Task: estimate the RPBE at r2SCAN's lattice result for silicon-site boron neighboring a vacancy on the oxygen sublattice in zircon-type hafnium silicate (Cs-symmetric defect, net charge 0).
Answer: average B–O bond length over 3 bonds to the defect B 1.399 Å